compound & symmetry & system & method & volume per atom [Å^3/atom] \\
\hline
Ag$_2$Bi$_4$Se$_7$ & R-3m, #166 & - & r2SCAN+D4 & 26.7 \\
Co$_3$RhSn$_2$Ti$_2$ & Pn-3m, #224 & - & r²SCAN & 14.5 \\
Fe$_4$LuSi$_2$ & Pnnm, #58 & NSP calculation & r²SCAN & 12.6 \\
Al$_2$Co$_5$Te$_3$ & P6$_3$mc, #186 & - & r2SCAN+rVV10 & 16.8 \\
BiCoS$_5$Y & P-1, #2 & NSP calculation & r2SCAN+rVV10 & 20.8 \\
GeSe$_3$ & Cc, #9 & - & r2SCAN+rVV10 & 30.6 \\
B$_3$Nb$_5$ & P2/m, #10 & - & r²SCAN & 13.1 \\
OSe$_2$V$_2$ & I4/mmm, #139 & - & r²SCAN & 19.2 \\
Co$_{12}$P$_7$Zr$_2$ & P-6, #174 & - & r²SCAN & 11.4 \\
Nb$_2$O$_5$Sn$_2$ & Immm, #71 & - & r2SCAN+rVV10 & 19.2 \\
GaIr$_2$Nb & I4/mmm, #139 & - & r²SCAN & 15.0 \\
ErHOSe & P3m1, #156 & - & r2SCAN+rVV10 & 14.2 \\
IrSe$_5$W & P-1, #2 & - & r2SCAN+rVV10 & 21.4 \\
BiMg3O5 & P-1 & - & r2SCAN+rVV10 & 11.0 \\
Cs$_2$Ge$_3$Pt & P-62m, #189 & - & r²SCAN & 33.5 \\
YMn2Co & Cmcm & - & r²SCAN & 17.6 \\